{"compound": "a-In-Ga-O (cation ratio In:Ga = 1:5)", "system": "O atom (bonded to 1 In and 2 Ga; 3.80 Å from the defect) at an O vacancy holding one H (charge -1; as H on metal; the missing O was bonded to 1 In and 3 Ga; nearest metals Ga at 1.5 Å, Ga at 2.1 Å, Ga at 2.1 Å, In at 2.3 Å and In at 3.5 Å)", "method": "r2SCAN meta-GGA", "remark": "such values missed their lab check; a learned potential made the glass; metals trap two of the electrons, and in HSE06 such forms are almost never as stable as charge +1", "electric quadrupole coupling constant C_Q of the O-17 nucleus [MHz]": 5.82, "electric field gradient asymmetry parameter": 0.11}
{"compound": "a-Ga-Zn-O (cation ratio Ga:Zn = 1:5)", "system": "O atom (bonded to 1 Ga and 2 Zn; 3.60 Å from the defect) at interstitial H (charge +1; as a hydroxyl; nearest metals Zn at 2.4 Å, Zn at 2.4 Å, Zn at 2.6 Å, Zn at 2.8 Å and Zn at 2.8 Å)", "method": "LAK on r²SCAN geometries", "remark": "such values missed their lab check; a learned potential made the glass; includes a lasting rearrangement of the glass", "electric quadrupole coupling constant C_Q of the O-17 nucleus [MHz]": 3.89}
{"compound": "a-In-Ga-O (cation ratio In:Ga = 1:2)", "system": "O atom (bonded to 2 In and 1 Ga; 3.09 Å from the defect) at an O vacancy (charge 0; the missing O was bonded to 1 In and 2 Ga; nearest metals Ga at 1.6 Å, Ga at 1.8 Å, In at 2.2 Å, Ga at 3.2 Å and Ga at 3.5 Å)", "method": "LAK on r²SCAN geometries", "remark": "such values missed their lab check; a learned potential made the glass", "electric quadrupole coupling constant C_Q of the O-17 nucleus [MHz]": 4.96}
{"compound": "amorphous In-Ga oxide (In:Ga = 2:1)", "system": "O atom (neighbours Ga at 1.91 Å (which has 4 O), Ga at 1.97 Å (5 O), In at 2.23 Å (5 O), In at 2.26 Å (5 O); 2.9 Å from the defect) at an O vacancy (charge +2; the missing O was bonded to 2 In and 1 Ga; nearest metals Ga at 1.8 Å, In at 2.5 Å, In at 2.6 Å, In at 2.9 Å and In at 3.4 Å)", "method": "HSE06 on r²SCAN geometries", "remark": "such values missed their lab check; a learned potential made the glass; includes a lasting rearrangement of the glass", "electric quadrupole coupling constant C_Q of the O-17 nucleus [MHz]": -3.10, "electric field gradient asymmetry parameter": 0.21}
{"compound": "amorphous InGaZnO4 with a low mass density of 5.24 g cm⁻³", "system": "O atom (bonded to 1 In, 1 Ga and 1 Zn; 2.64 Å from the defect) at an O vacancy holding one H (charge -1; as H on metal; the missing O was bonded to 2 In, 1 Ga and 1 Zn; nearest metals Zn at 1.8 Å, Ga at 1.9 Å, In at 2.0 Å, In at 2.6 Å and In at 3.8 Å)", "method": "HSE06 on r²SCAN geometries", "remark": "such values missed their lab check; a learned potential made the glass; it may ionize in a larger cell; metals trap two of the electrons, and in HSE06 such forms are almost never as stable as charge +1", "electric quadrupole coupling constant C_Q of the O-17 nucleus [MHz]": 5.56}
{"compound": "amorphous indium gallium zinc oxide with an atomic ratio of In:Ga:Zn = 1:4:1", "system": "O atom (neighbours Ga at 1.85 Å (which has 5 O), Ga at 1.93 Å (6 O), In at 2.31 Å (5 O); 2.59 Å from the defect) at interstitial H (charge -1; as H on metal; nearest metals In at 1.9 Å, In at 2.0 Å, Zn at 2.8 Å, In at 2.9 Å and Ga at 3.2 Å)", "method": "r2SCAN meta-GGA", "remark": "such values missed their lab check; a learned potential made the glass; usually not the lowest form at this charge", "electric quadrupole coupling constant C_Q of the O-17 nucleus [MHz]": -4.75, "electric field gradient asymmetry parameter": 0.69}
{"compound": "amorphous indium gallium zinc oxide with an atomic ratio of In:Ga:Zn = 5:1:6", "system": "O atom (bonded to 2 In and 1 Zn; 3.10 Å from the defect) at an O vacancy holding one H (charge +1; as H on metal; the missing O was bonded to 1 In, 1 Ga and 2 Zn; nearest metals Ga at 1.8 Å, Zn at 2.0 Å, In at 2.1 Å, Zn at 2.7 Å and Zn at 3.0 Å)", "method": "HSE06 on r²SCAN geometries", "remark": "such values missed their lab check; a learned potential made the glass", "electric quadrupole coupling constant C_Q of the O-17 nucleus [MHz]": 4.97}
{"compound": "amorphous indium gallium zinc oxide with an atomic ratio of In:Ga:Zn = 3:1:2", "system": "O atom (bonded to 2 In and 1 Ga; 3.67 Å from the defect) at interstitial H (charge +1; as a hydroxyl; nearest metals Zn at 2.3 Å, Zn at 2.3 Å, Zn at 2.5 Å, In at 2.6 Å and In at 2.7 Å)", "method": "r2SCAN meta-GGA", "remark": "such values missed their lab check; a learned potential made the glass", "electric quadrupole coupling constant C_Q of the O-17 nucleus [MHz]": -3.38, "electric field gradient asymmetry parameter": 0.84}
{"compound": "a-In-Ga-O (cation ratio In:Ga = 1:1)", "system": "O atom (bonded to 1 In and 2 Ga at 1.83 to 2.10 Å), quenched structure 4, no defects", "method": "LAK on r²SCAN geometries", "remark": "such values missed their lab check; a learned potential made the glass", "electric quadrupole coupling constant C_Q of the O-17 nucleus [MHz]": 5.96}
{"compound": "amorphous indium gallium zinc oxide with an atomic ratio of In:Ga:Zn = 2:1:1", "system": "O atom (bonded to 1 In, 2 Ga and 1 Zn; 3.28 Å from the defect) at an O vacancy (charge 0; the missing O was bonded to 2 Ga and 1 Zn; nearest metals Zn at 1.5 Å, Ga at 1.6 Å, Ga at 2.3 Å, Ga at 2.5 Å and Ga at 3.4 Å)", "method": "LAK on r²SCAN geometries", "remark": "such values missed their lab check; a learned potential made the glass", "electric quadrupole coupling constant C_Q of the O-17 nucleus [MHz]": -1.43}
{"compound": "a-In-Zn-O (cation ratio In:Zn = 1:2)", "system": "O atom (bonded to 1 In and 3 Zn at 1.95 to 2.27 Å) (the higher in coupling of 2 such), quenched structure 2, no defects", "method": "LAK on r²SCAN geometries", "remark": "such values missed their lab check; a learned potential made the glass", "electric quadrupole coupling constant C_Q of the O-17 nucleus [MHz]": -2.18}
{"compound": "a-Ga-Zn-O (cation ratio Ga:Zn = 5:1)", "system": "O atom (bonded to 3 Ga; 2.55 Å from the defect) at interstitial H (charge -1; as H on metal; nearest metals Ga at 1.6 Å, Ga at 2.5 Å, Ga at 2.8 Å, Ga at 3.0 Å and Ga at 3.3 Å)", "method": "HSE06 on r²SCAN geometries", "remark": "such values missed their lab check; a learned potential made the glass; usually not the lowest form at this charge", "electric quadrupole coupling constant C_Q of the O-17 nucleus [MHz]": 5.07}